Simulation summary

Crystal; Space group; Method; Result
Zn11Sr; No. 141; r²SCAN; "nearest neighbours (Zn–Zn) 2.57 Å; nearest neighbours (Sr–Zn) 3.29 Å"
Au5Cu4Pd2; No. 2; r²SCAN; "nearest neighbours (Pd–Cu) 2.65 Å; nearest neighbours (Cu–Au) 2.68 Å"
CeBa2NaF8; No. 119; r2SCAN+U; "nearest neighbours (Ce–F) 2.43 Å; nearest neighbours (Na–F) 2.59 Å; nearest neighbours (Ba–F) 2.64 Å"
Al5Au2Ca; No. 71; r²SCAN; "nearest neighbours (Au–Al) 2.52 Å; nearest neighbours (Ca–Au) 3.15 Å"
C13H10IN3O7; No. 2; r2SCAN+rVV10; nearest neighbours (C–I) 2.10 Å
Ga5Cu2Sc5; No. 12; r²SCAN; "nearest neighbours (Cu–Ga) 2.43 Å; nearest neighbours (Ga–Ga) 2.61 Å; nearest neighbours (Sc–Ga) 2.75 Å; nearest neighbours (Sc–Cu) 2.80 Å"
In3CuY8; No. 186; r²SCAN; "nearest neighbours (Y–Cu) 2.74 Å; nearest neighbours (Y–In) 3.11 Å; nearest neighbours (Y–Y) 3.38 Å"
CoMoVTi; No. 216; r²SCAN; "nearest neighbours (Ti–Mo) 2.60 Å; nearest neighbours (V–Co) 2.60 Å; nearest neighbours (V–Mo) 2.60 Å"
Zr5MnRu4; P4/mmm; r²SCAN; "nearest neighbours (Zr–Ru) 2.81 Å; nearest neighbours (Zr–Mn) 2.90 Å"
Ni3Ba2Ge2; No. 51; r²SCAN; "nearest neighbours (Ni–Ge) 2.31 Å; nearest neighbours (Ba–Ni) 2.99 Å; nearest neighbours (Ba–Ge) 3.34 Å"
Ru2LaSi2N; No. 139; r²SCAN; "nearest neighbours (Si–N) 1.74 Å; nearest neighbours (Ru–Si) 2.34 Å; nearest neighbours (La–N) 2.90 Å"
La2MgCu; P4/mmm; r²SCAN; "nearest neighbours (La–Cu) 3.13 Å; nearest neighbours (La–Mg) 3.49 Å"
Ni2MgO3; No. 164; r2SCAN+U; "nearest neighbours (Mg–O) 2.09 Å; nearest neighbours (Ni–O) 2.10 Å"
RhPdGa; I4mm; r²SCAN; "nearest neighbours (Rh–Ga) 2.52 Å; nearest neighbours (Pd–Ga) 2.60 Å"
Ti4AlTe8; No. 216; r2SCAN+rVV10; "nearest neighbours (Al–Te) 2.63 Å; nearest neighbours (Ti–Te) 2.71 Å"
Ni2Ge; No. 59; r²SCAN; nearest neighbours (Ni–Ge) 2.31 Å